First-principles data

- aminated monoclinic HfO2(001) with 3.8 × 10¹⁴ cm⁻² bridging NH2 and 3.8 × 10¹⁴ cm⁻² bridging OH, Cl atom (bonded to Hf of the surface; accepting an H bond from N) of reacted Cl2 (split into Cl (on Hf) and Cl (on N)), at a coverage of 0.95/nm²: r2SCAN ΔSCF on r2SCAN+rVV10 geometries (remark: its lab check passed, but had no case like this; the surface is metastable, as it has a lower form; other products may be lower) Cl 2p3/2 binding energy (referenced to the vacuum level of the adsorbate-free surface, calibrated to one measured line) 202.16 eV
- (0001) surface of β-Si3N4 bearing 6.0 NH2 and 6.0 NH per square nanometer, band of the bend of NH bonded to two Si (mixed with the antisymmetric Si-N stretch of NH bonded to two Si; the 2nd highest in wavenumber of 3 such; one mode per cell) at the reacting site after the step N-H* + B2H6 → N-B2H5* + H2, 1.5 nm² per periodic cell: rev-vdW-DF2 (remark: such values missed their lab check in r2SCAN+rVV10; the product may have lower forms) harmonic vibrational frequency 1117 cm-1
- aqueous oxidation of the Ge-Ge bond of GeH3-GeH3 (a cluster model of germanium) by H2O2 with HCl, 3 additional explicit water molecules, 1 M preassociated etchant, single-step oxidation: PBE0-D3(BJ)/SMD//B3LYP-D4 (remark: this method missed its lab check) G(reactant complex) − G(separated reactants) at 25 °C 26.1 kJ mol⁻¹, ΔGTS relative to separated reactants, 2 Ge-O bond formations, Ge-Ge scission, O-O scission and H transfer, 25 °C 135.1 kJ mol⁻¹, Gibbs free energy change from the separated reactants to the product complex at 25 °C -326.9 kJ mol⁻¹
- (101) surface of α-cristobalite SiO2 with a single-silanol density of 4.9 nm⁻², C atom (in C6H15O6Si; bonded to 2 H, O and C; one of 2 alike) of the adsorbed product of the step O-Si(OEt)3* + O3 → O-Si(OEt)2(OCHMe-OOOH)* (earlier: Si(OEt)4 binds at O-H and loses OEt as EtOH), at a coverage of 0.61/nm²: r2SCAN ΔSCF on r2SCAN+rVV10 geometries (remark: not checked against measurements; the product may have lower forms) ΔEB C 1s (ref. C bonded to 2 H, O and C in gaseous TEOS) 0.37 eV, initial-state part of the C 1s shift (relative to C bonded to 2 H, O and C in gaseous Si(OEt)4) 0.98 eV, final-state (screening) part of the C 1s shift (relative to C bonded to 2 H, O and C in gaseous Si(OEt)4) -0.61 eV
- Mo(110) (clean), band of the antisymmetric N-C stretch of CH3 bonded to N (mixed with the rock of CH3 bonded to N; one mode per cell) at the reacting site after the step SiMe3(NMe2) → SiMe3* + NMe2*, 1.1 nm² per periodic cell: r2SCAN+rVV10 (remark: the product may have lower forms) mean bond distance of the stretching bonds 1.468 Å, axial component of the bond's Cartesian interatomic force constant 17.7 eV/Å², contribution of the assigned motion to the band 62 %
- bare a-InGaZnO4, etch step COF2(g) → COF (on 1 Ga and 1 O) + F (on 2 Zn), with the surface's O-Ga and In-O formed (COF2 breaking its C-F bond), A_cell = 1.16 nm²: r2SCAN+rVV10 (remark: one patch of a glass that a learned potential made; charges from the smooth valence density) Σq_Bader (gas-derived atoms, products adsorbed) -0.20 e
- 4H-CSi, substitutional W on the C site, 4H, hexagonal C site, q=+3, 1 unpaired e⁻, W in a vacancy–interstitial-like position, 1·10²⁰ defects per cm³, free-carrier scattering neglected, orientation average: HSE06 (partly with r2SCAN force constants) + T-matrix and Boltzmann transport (remark: the same calculation in r2SCAN missed its lab check on dopants that give free carriers; the defect's scattering is probably a little low; leaves out scattering by the defect's spin or reorientation; from a small supercell, whose images affect the defect strongly) phonon thermal conductivity at 300 K with defect-induced force-constant changes but no mass difference 157 W m⁻¹ K⁻¹
- gaseous SiCl3(NEt2), name: trichloro(diethylamino)silane: binary-encounter-Bethe (BEB) theory on G0W0 levels//ωB97X-D3(BJ) (remark: not checked against measurements) total electron-impact ionization cross section at 70 eV 26.5 Å², total electron-impact ionization cross section at 100 eV 25.6 Å², total electron-impact ionization cross section at 200 eV 20.0 Å², total electron-impact ionization cross section at 500 eV 11.5 Å², total electron-impact ionization cross section at 1000 eV 6.93 Å²
- Ta5N6 [P63/mcm], Pt on N's site: r2SCAN meta-GGA partial charge on platinum from Bader analysis -0.71 e, Pt site moment, m(Pt) 0 μ_B, trace of the relaxation volume tensor 8.5 Å3, minimum Pt-N distance 2.39 Å, minimum Pt-Ta distance 2.54 Å
- hexagonal AlCTa2 [P6_3/mmc, no. 194], vacancy-mediated migration of Cd, substitutional on the Al site, paired with V_Al: PBEsol on r2SCAN geometries (remark: not checked against measurements; activation energies built on it missed their lab check) migration barrier within the (001) plane 0.70 eV, maximum saddle-point energy of the dopant-moving jumps, with the lowest dopant–vacancy pair as zero 0.58 eV
- Ge–Si bond cleavage in Ge(OH)3-SiH3 (a cluster model of SiGe) by HF together with H3O⁺ in aqueous solution, associative reaction path, 1 M etchant as a preformed complex, 3 added explicit waters: ωB97M-V/C-PCM//B3LYP-D4 (remark: this method missed its lab check; the change with temperature is unreliable; ωB97M-V's barriers for Ge and SiGe are far above those from measured etch rates) log₁₀(k_TST/s⁻¹) per bond (80 °C, [preassociated etchant] = 1 M) -19.2
- one additional F atom incorporated in an amorphous Ru37Ta37N26 matrix, in one cell, at the highest saddle of the easiest endless path, with nearby atoms Ta 2.09, Ta 2.17, N 2.40 Å away: r2SCAN meta-GGA (remark: a learned potential made the glass) F net atomic charge (Bader partitioning) -0.77 e, approximate V̄_F per atom 10.3 Å3, max. host atom displacement (N moves most) 1.12 Å
- gaseous BeI2, name: beryllium diiodide: binary-encounter-Bethe (BEB) theory on G0W0 levels//ωB97X-D3(BJ) (remark: not checked against measurements) position of the maximum in the electron ionisation cross-section 53 eV
- non-crystalline HfOF2, reaction Hf* + 4 F* + 2 Sn(acac)2(g) → Hf vacancy + HfF2(acac)2(g) + 2 SnF(acac)(g) at a top Hf atom (originally bonded to 6 F), 1.39 nm² slab cell: HSE06-D3(BJ)//r2SCAN+rVV10 (remark: r2SCAN+rVV10 missed its lab check on which materials etch; one site of one small amorphous model) overall reaction energy, normalised to the number of atoms removed 1.53 eV
- free-standing single-layer hexagonal BN, one impact of a neutral 50 eV Ar atom, incident at 75° from the normal, on a line that passes 1.94 Å from N at the top and 1.56 Å from B at the top, slab at 0 K, depths below the host's highest atom, negative above it: r2SCAN molecular dynamics (remark: one trajectory, not a mean) total kinetic energy of the slab atoms after 158.3 fs 2.08 eV
- α-Al2O3, substitutional Bi on the Al site, net charge +2 per defect, number density 1 x 10^20/cm^3, scattering by free charge carriers excluded: PBEsol (partly with r2SCAN force constants) + T-matrix and Boltzmann transport (remark: the same calculation in r2SCAN missed its lab check on dopants that give free carriers) mean inverse phonon lifetime at 2 THz from the defect mass difference alone 7.6 ns⁻¹, mean inverse phonon lifetime at 3 THz from the defect mass difference alone 190 ns⁻¹, mean inverse phonon lifetime at 4 THz from the defect mass difference alone 400 ns⁻¹, mean inverse phonon lifetime at 6 THz from the defect mass difference alone 69 ns⁻¹, mean inverse phonon lifetime at 8 THz from the defect mass difference alone 65 ns⁻¹, mean inverse phonon lifetime at 12 THz from the defect mass difference alone 39 ns⁻¹